ordered Mg0.25Hg0.25Cd0.5Te (space group I-4) by LDA -> bulk modulus 46 GPa
KTiPBr (space group R3m) by PET-OMat-S (machine-learned potential) -> bulk modulus 35 GPa